Simulation summary

formula & system & theory & remark & ΔE$_{removal}$ at the most favorable site found, with any ligands drawn from the surface [eV] \\
\hline
initially bare Ge(100), with buckled dimers (p(2×2)), after adsorbing 3.1 I per nm² & removal of one surface atom as GeI(g), 1.28 nm² cell & r2SCAN+rVV10 & not checked against measurements; an upper bound & 4.37 \\
initially bare 4H-SiC(11-20) after adsorption of 11.2 HF per nm² & removal of one surface atom as CF4(g), 1.07 nm² surface cell & rev-vdW-DF2//r2SCAN+rVV10 & not checked against measurements; a rebuilt layer, which a real surface needn't reach; an upper bound & 9.78 \\